| Compound | Space group | System | Method | Remark | Result |
|---|---|---|---|---|---|
| Mg3Sn | Cmmm, No. 65 | - | DFT (PBE) | - | formation energy -0.09 eV atom⁻¹ |
| wurtzite AlP | P63mc | Pb substituting for Al, 1 in 18 | optB86b-vdW+U | doubtful | cell spin magnetic moment 0.004 μ_B; maximum atom-resolved spin moment 0.000 μ_B |
| TaN | P-62m | (10-10) surface, 7.5 Å film | PET-OMat-S (machine-learned potential) | - | surface energy per unit area 2.13 J m⁻² |
| Y2Al4InGaN8 | C2/m, No. 12 | - | DFT (r2SCAN) | doubtful: it includes the strain energy of another functional's geometry | excess enthalpy over a mechanical mixture of P2/m YAl2InN4 and P2/m YAl2GaN4 6.497 meV atom⁻¹ |